According to B3LYP-D4/C-PCM with no outer waters, [MoF6]3- in aqueous media (octahedral structure, 2S + 1 = 4) has a length of the Mo–F bond of 2.083 Å.